First-principles data

We ran DFT-PBEsol on ScGaAl2N4 (Cmmm) (+1.2% uniaxial strain along [100]) and found that its mean atomic volume is 9.4 Å^3/atom.